Calculated properties

1.56 at.% Mg-substituted Ge (Fd-3m, impurity density 6.8×10²⁰ cm⁻³), periodic array of neutral dopants, at the undoped r2SCAN lattice, site symmetry -43m by r²SCAN (remark: not checked against measurements) => average first-shell distance around magnesium 2.535 Å, displacement of the Mg atom from its ideal lattice site 0.00 Å, mean nearest-neighbour distance at the substitution site in the pristine host 2.458 Å
Si-Si bond-breaking attack of HF2⁻(aq) on the SiH2(SiH3)-SiH3 cluster model of silicon, 1 further explicit water, etchant at 1 mol/L, associative path by LC-ωPBE-D3(BJ)/SMD//B3LYP-D4 (remark: this method missed its lab check; with so few waters the separated reactants lie too high, so the etchant seems too reactive) => Gibbs free energy of the reactant complex relative to the separated reactants at 25 °C 35.1 kJ mol⁻¹, G_rel of the 1st TS (forming Si–F bond, 25 °C, zero at separated reactants) 74.0 kJ mol⁻¹, ΔG of the adduct intermediate with respect to the separate reactants at 25 °C 71.3 kJ mol⁻¹, G(TS2) − G(separated reactants) for Si–Si breaking with 2 H transfers at 25 °C 125.0 kJ mol⁻¹, relative free energy of the product complex (PC) at 25 °C, with the sum of the isolated reactants set to zero -48.9 kJ mol⁻¹